{"formula": "Gd3Pd4", "sg": "R-3", "xc": "r2SCAN", "volume [Å³/atom]": 21}
{"formula": "Ti-Tl-Bi compound Ti6TlBi", "sg": "#200", "xc": "r2SCAN", "magnetic moment [μB/atom]": 0.8}
{"formula": "O6PdSrTe", "sg": "#163", "case": "temperature: 600, bands: hse06, carriers: electrons, doping: 19", "xc": "strained cells' levels (r2SCAN, without spin-orbit coupling)", "electrons' deformation potential [eV]": 3.3}
{"formula": "lanthanum indium telluride La3InTe6", "sg": "#58", "xc": "r2SCAN", "volume [Å³/atom]": 34}